Computed values

Formula, Symmetry, Case, Theory, Remark, Calculated band gap Eg [eV], experimental value
SiGe3, "R3m, #160", +3% equibiaxial strain in (0001), HSE06, -, 0.4, -
ZnTeO4, "P2/c, #13", -, HSE06, doubtful: two programs disagree under PBEsol, 2.9, -
CsNaLiP, "R3m, #160", -, B3PW91, -, 1.1, -
TiSnPtSe6, P312, -, HSE06, -, 0.8, -
LaCuP2, "I-4m2, #119", fixed YCuP2 cell, HSE06, -, 0.0, -
BaSr2Si6, "R-3, #148", -, r2SCAN, -, 0.0, -
LiTaSe2, "P-6m2, #187", -, HSE06, -, 0.9, -
CsBaBr3, Pnma, -, HISS, -, 6.1, -
half-Heusler ZrRhSb, -, fixed NbRhSb cell, HSE06, -, 1.7, -
Be2LiGaSe4, I-42m, -, HSE06, -, 3.4, -
SrYNO, "P4/mmm, #123", fixed CaYNO cell, WC, -, 0.0, -
Zn2SSe, P3m1, -, HSE06, -, 2.7, -
Cu2PbTe3, "Cm, #8", -, r2SCAN, -, 0.0, -
BaScSiF, "P4/nmm, #129", -1.5% equibiaxial strain in (100), evGW0@PBEsol, -, 1.8, -
SrEuAu2P2, "Imm2, #44", fixed SrCaAu2P2 cell, HSE06, -, 0.0, -
Cu2InSbO6, "R3, #146", -, LDA, -, 0.0, -
Cd3Hg2Se3Te2, Cm, -, HISS, -, 0.8, -
NiPt3Si8, "Pm-3m, #221", -, PBEsol, -, 0.0, -
Sr3CaS4, Cmmm, -, PBEsol, -, 2.2, -
Mg2CdZnO4, "R3m, #160", -, evGW0@r2SCAN, -, 3.5, -
B5P2AsBiSb, P1, -, HSE06, -, 1.6, -
SrBi2O6, "P-31m, #162", -, HSE06, -, 2.8, optical gap 2.0 eV (diffuse reflectance)
MgZn5Te6, "P3m1, #156", -, LDA, -, 1.0, -
MgBe2N2, P-3m1, -, PBEsol, -, 4.0, -
SrCu2Ga3, "P6/mmm, #191", -, HSEsol, -, 0.0, -
Mg2LaYPd2Si4, "C222, #21", -, HISS, -, 0.0, -
BaHSCl, "P63mc, #186", -, r2SCAN+D3(BJ)-ATM, -, 3.9, -
Ir2PtNi, I-4m2, +0.75% biaxial strain in the (001) plane, HSE06, -, 0.0, -
MgZrN2, "R-3m, #166", -, r2SCAN, -, 1.5, -
YCu3Si2, "Cmmm, #65", -, HSE06, -, 0.0, -
LuCu2O4, I41/a, -, HISS, -, 0.0, -
AlBAs2, "P-4m2, #115", -0.75% equibiaxial strain in (001), RS-DDH, -, 1.1, -